Simulation summary

formula, symmetry, method, volume [Å³ per atom]
Zr₃Mo₃Ge₂Si, P6̄2m, MACE-MPA-0 (machine-learned potential), 17